Computed values

CaTiO3 in the perovskite structure with 4 Na and 4 Ta substituting for Ca and Ti, respectively, per 8 f.u., single stress-free SQS, space group P1, pseudocubic axes a ≤ b ≤ c, single-domain response at 0 K and constant strain; r2SCAN+rVV10 with PBEsol's Born charges and ε∞ (remark: this method missed its lab check; the perovskite cell's tilts and polarity may come from its cation order; the cell is polar, so this may be a frozen ferroelectric's response; its force constants are noisier than usual; r2SCAN+rVV10 overestimates undoped CaTiO3's permittivity); change in a-axis polarization from 0 to 1 MV/cm for the field polarity with the larger response 9.54 μC/cm²; energy storage density at 1 MV/cm along the a axis, in the softer sense 4.31 J/cm³
perovskite KTaO3, (111) film at +2% biaxial strain, space group Cm, pseudocubic axes a ≤ b ≤ c, single domain at 0 K and fixed strain; DFT (PBEsol) (remark: the same calculation in r2SCAN+rVV10 missed its lab check; functionals disagree on how polar it is; seems to include a switch that may be irreversible; the cell is polar, so this may be a frozen ferroelectric's response; r2SCAN+rVV10 missed a lab check of how strain shifts anatase's soft mode; the soft mode is very sensitive to the pseudopotentials); polarisation response to a 1 MV/cm field normal to the film, in the more polarisable sense 26.71 μC/cm²; volumetric energy storage density (ESD) at 1 MV/cm across the film thickness in the softer bias polarity 7.46 J/cm³